First-principles data

H2O2 + Ge(OH)3(NHGe(OH)3) → Ge(OH)3(OOH) + Ge(OH)3(NH2) (in water) (undissociated molecules at 1 mol/L in pure water, no explicit solvent) was studied in r2SCAN-D4/SMD//B3LYP-D4 (remark: checked against only a few measurements), where its ΔG at 25 °C equals -6.9 kJ/mol.

Within r2SCAN+rVV10, one adsorbed Rh atom at a B-type step (triangular microfacet) of Rh(111) with an alternating Rh–Mg step edge (remark: this method missed its lab check on metal adatoms; the adatom is metastable, as it's lower once it enters or rearranges the surface; the slab's magnetism may be an artefact; the added element's arrangement is assumed) is found to have an adsorption energy at the base of the step, with respect to an isolated atom (negative means binding) of -5.023 eV.

Within ωB97M-V/SMD//B3LYP-D4, the aqueous oxidation of the Si-Si bond of SiH3-SiH3 (a cluster model of silicon) by H2O2 (3 further explicit waters, etchant at 1 mol/L, multistep oxidation) (remark: this method missed its lab check) is found to have a ΔG‡ at 25 °C (maximum rise in G from the reactants or any prior minimum) of 137.9 kJ/mol, a decadic logarithm of the Eyring–Polanyi rate per bond in s⁻¹ at 25 °C with etchant at 1 mol dm⁻³ of -11.4 and an Eyring log(k_2/M⁻¹ s⁻¹) per bond at 25 °C and infinite dilution of -11.4.

Within RPBE//rev-vdW-DF2, the reaction 1/2 IrSi(s) + Ir(CH2CHCH2)3(g) → 1/2 Ir3Si(s) + 21/4 C(s) + 15/4 CH4(g) (remark: this method missed its lab check, putting depositions too far uphill) is found to have a ΔE_elec of reaction of -5.10 eV, a Gibbs reaction energy at 200 °C, all gases at 1 bar each of -6.82 eV, a Gibbs reaction energy at 300 °C, all gases at 1 bar each of -7.14 eV and a Gibbs reaction energy at 400 °C, all gases at 1 bar each of -7.46 eV.

the electron-impact fragmentation of HNCO gas into the positive ion CO⁺ and the negative ion NH⁻ (parent molecule: isocyanic acid) was studied in CCSD(T)//ωB97X-D3(BJ) (remark: not checked against measurements), where its thermochemical threshold at 0 K equals 17.32 eV.

The reaction Al-O + H2O → Al-OH + H-O of one molecule with one Al-O bond in Al3O3N (amorphous) (at one 1.72 Å bond picked as typical, with the attacked Al bonded to 3 O and 1 N, and the leaving O to 3 Al at angles of 109° and 144° to the bond) was studied in r2SCAN+rVV10 (remark: barely checked against measurements; a learned potential made the glass; other bonds change too; probably about 0.2 eV too low, to judge by coupled cluster on molecules; the search is unsure in glasses with a metal; includes the molecule's move from another atom, where it may react more easily; the attacked bond doesn't fully break), where its barrier to reaction from the molecule's energetically most favourable state beside the bond equals 0.28 eV.

the Cu/Cu via interface, fcc (111) on both sides, with 7.5 N atoms/nm² at the interface (listed from the bottom up, close-packed rows parallel, the two leads twinned) was studied in PBEsol + Landauer transport (remark: the same calculation in r2SCAN missed its lab check on sharp joins of pure metals; an idealized interface; a lower structure may exist), where its ASR (area-specific resistance) equals 1.42 fΩ m², its ⟨R⟩, average electron reflection probability equals 61.2 % and its Landauer conductance per unit cross-sectional area equals 0.4324 ×10¹⁵ S/m².

Within ωB97X-D3(BJ), the transition state of the gas-phase ligand exchange Pt(MeCp)(CH3)3 + AlCl3 → Pt(CH3)3Cl + Al(MeCp)Cl2 (singlet path, step 1 of 2) is found to have a d(Al–C) for the bond formed by the reaction of 2.09 angstrom and a Mayer bond order (MBO) of the Al–C bond created during the reaction of 0.62.

A defect pair of a N vacancy defect and a Mg-on-Si substitution (VN–MgSi) in beta-N4Si3 (charge -1, Cs symmetry, local vibrational mode: the 2nd highest of 2, mostly of atoms other than the defect's Mg) was studied in HSE06 at r2SCAN's lattice (remark: may lie within the host's longitudinal optical band), where its harmonic wavenumber ν̃ equals 1185 cm^-1.

A Sc interstitial (Sc_i) in Si (charge +1, spin 1, about C3v symmetry, nucleus: Si with 4 Si at 2.35 to 2.36 Å, 5.97 Å from the atom with the most spin, mean of 3 alike) was studied in PBEsol on HSE06 geometries (remark: the ground state is unsure; the isotropic part lacks core polarization), where its isotropic hyperfine interaction with the ²⁹Si nucleus equals -10.5 MHz and its anisotropic ²⁹Si hyperfine constant b (A∥ = a + 2b) equals -0.18 MHz.

interstitial H in amorphous In-Ga oxide (In:Ga = 2:1) (mean over sites) was studied in DD-PBE0 (remark: a learned potential made the glass; not checked against measurements; only 12 of 32 sites gave a value; in r2SCAN it would probably ionise first at some sites; a larger cell would probably lower r2SCAN's barrier at most sites), where its min. single-hop energy barrier for hydroxyl formation from H bound to metal, charge state -1 equals 1.30 eV.

Within PBEsol on HSE06 geometries, an O-on-As substitution (OAs) in AsGa (charge 0, spin 1/2, about C3v symmetry, nucleus: As with 4 Ga at 2.45 to 2.51 Å, 4.57 Å from the atom with the most spin, mean of 6 alike) (remark: this charge is never the stable one; the isotropic part lacks core polarization; in a test radical the isotropic part was over 25% off the all-electron value) is found to have an isotropic hyperfine coupling to arsenic-75 of 5.67 MHz and a ⁷⁵As dipolar hyperfine coupling A_dip (A∥ = A_iso + 2A_dip) of 2.48 MHz.